Computed values

Formula & Symmetry & Case & measured & Theory & Remark & Result \\
\hline
intermetallic Ti₂Cu₃Al & No. 65 & - & - & PBEsol+DMFT & - & largest screened d-shell local moment in the paramagnetic phase 0.434 Bohr magnetons; maximum equal-time d-shell moment 1.711 Bohr magnetons; quasiparticle mass enhancement 1.365 \\
NiBa₂Ge₂O₇ & No. 113 & - & - & r2SCAN0 & - & theoretical bandgap 4.35 eV \\
iron hafnium silicide FeHf₂Si₂ & No. 71 & - & - & GGA-PBEsol & without LO-TO splitting & highest phonon wavenumber at q = 0 (without LO–TO splitting) 451 cm^-1 \\
indium aluminum phosphide InAl₃P₄ & No. 38 & (100)-plane biaxial strain: +2% & - & HSE & - & theoretical bandgap 1.95 eV \\
Ta4Rh & I4/m & -3% biaxial strain in the (001) plane & - & BEEF-vdW & - & near-Fermi-level density of states (DOS, window half-width ≈ 0.2 eV) 0.707 states/eV per atom \\
SiGe₇ & No. 115 & uniaxial strain ε = +1.5% along [001] & - & Tersoff (force field) & - & volume 22.4 Å^3/atom \\
copper gallium tin selenide CuGaSnSe₄ & No. 82 & (001)-plane biaxial strain: +1% & - & HSE & - & εzz (z normal to the (001) plane) -0.891 % \\
C₁₂H₄N₄S₃ & No. 33 & at 4.5 GPa & - & MACE-MPA-0+D3(BJ) (machine-learned potential) & without LO-TO splitting & highest phonon wavenumber at q = 0 (without LO–TO splitting) 3179 cm^-1 \\
vanadium molybdenum telluride V₂MoTe₆ & No. 12 & +1.5% [100] uniaxial strain, lateral dimensions fixed & - & r²SCAN & - & theoretical bandgap 0.00 eV \\
Mo₂As₂P & No. 44 & Imm2 configuration, 30% heteroatomic pairs & - & LDA & - & near-Fermi-level density of states (DOS, window half-width ≈ 0.4 eV) 0.266 states/eV per atom \\
LaSO & No. 64 & (010)-plane biaxial strain: -3.6% & - & PBEsol+D3(BJ) & - & strain energy 28.03 meV/atom; mean in-plane normal stress in the tension-positive convention -7.011 GPa \\
Fe6InGe & P4/mmm & - & - & HSE & doubtful: it relaxed to a cell whose proportions differ from the given one's by over 8% & volume 13.9 Å^3/atom \\
NiPtCuAl3 & Pmm2 & - & - & r²SCAN & - & longest Al–neighbour distance in the first coordination sphere 2.979 Å \\
intermetallic AuPd₂InSn₄ & No. 164 & lattice fixed to that of AuCu₂InSn₄ & - & r²SCAN & - & theoretical bandgap 0.00 eV \\
Hf2NbTl & Cmcm & - & - & PET-OMat-S (machine-learned potential) & - & wavenumber of the lowest-lying optical phonon at the Brillouin zone centre (negative if imaginary) 53.16 cm^-1 \\
platinum telluride Pt₂Te & No. 194 & - & - & GGA-PBEsol & - & near-Fermi-level density of states (DOS, window half-width ≈ 0.2 eV) 0.468 states/eV per atom; Hill-averaged shear modulus GH 44.88 GPa; isotropic Young's modulus in the Voigt–Reuss–Hill (VRH) scheme 123.9 GPa; C11 216.2 GPa; C12 147.4 GPa; C13 147.6 GPa \\
yttrium palladium germanide Y₂PdGe & No. 11 & - & - & r²SCAN & - & near-Fermi-level density of states (DOS, window half-width ≈ 0.2 eV) 0.255 states/eV per atom \\
iridium palladium germanide IrPdGe & No. 129 & +2% biaxial strain parallel to (100), zero out-of-plane strain & - & LDA & - & theoretical bandgap 0.00 eV \\
magnesium scandium oxide Mg₂Sc₆O & No. 225 & (001)-plane biaxial strain: -1.2% & - & r²SCAN & - & near-Fermi-level density of states (DOS, window half-width ≈ 0.2 eV) 0.943 states/eV per atom; strain energy 1.995 meV/atom; mean in-plane normal stress in the tension-positive convention -1.328 GPa \\
SnTiCa₂PN₃ & No. 6 & - & - & GGA-PBEsol & - & volume 14.6 Å^3/atom \\
antiperovskite SnCa₃O & - & (110)-plane biaxial strain: +0.75% & - & r²SCAN & - & strain energy 0.980 meV/atom; mean in-plane normal stress in the tension-positive convention 1.076 GPa \\
C2H2Cl4 & P21/c & - & - & r2SCAN+rVV10 & - & volume 17.4 Å^3/atom \\
AlGa₃BAs₅ & No. 160 & - & - & HSE & doubtful: it includes the strain energy of another functional's geometry & formation energy from the elements -0.30 eV per atom \\
double perovskite MoFeSr₂O₆ & No. 139 & - & saturation moment per atom 0.3 μB (double perovskite, polycrystal, reduced by Fe/Mo antisite disorder) & r²SCAN & - & magnetic moment per atom 0.40 μ_B/atom \\
Sr₂AsBr & No. 166 & lattice fixed to that of Sr₂AsCl & - & HISS & - & bulk modulus K 38 GPa \\
C₁₂H₄I₄Te₂S₄ & No. 2 & - & - & optB88-vdW & doubtful: it includes the strain energy of another functional's geometry & formation energy from the elements 0.21 eV per atom \\
1T-HfTe₂ & - & (0001)-plane biaxial strain: -2.4% & - & r²SCAN & - & near-Fermi-level density of states (DOS, window half-width ≈ 0.2 eV) 0.234 states/eV per atom; average band velocity magnitude at EF 4.758 10⁵ m/s \\
Fr₂TeCl₆ & No. 225 & +2.4% biaxial strain parallel to (110), zero out-of-plane strain & - & r²SCAN & doubtful & mh* (harmonic average over directions) 2.684 m_e \\
Ca8Zn6CdGa & Cmmm & - & - & GGA-PBEsol & - & formation energy from the elements -0.25 eV per atom \\
titanium niobium tungsten carbide TiNbW₂C₃ & No. 8 & - & - & mBEEF & - & theoretical bandgap 0.00 eV \\
AlB2-type TiB₂ & No. 191 & - & formation enthalpy -72 kcal/mol (298 K) & LDA & - & formation energy from the elements -1.18 eV per atom \\
Mg4Zn2STe5 & P3m1 & - & - & r²SCAN & - & mass density 5.160 g/cm^3; mean nearest-neighbour (NN) spacing 2.837 Å; lattice parameter a 4.080 Å; c 20.04 Å; average nearest-neighbor distance at the 6-coordinate Zn site 2.834 Å \\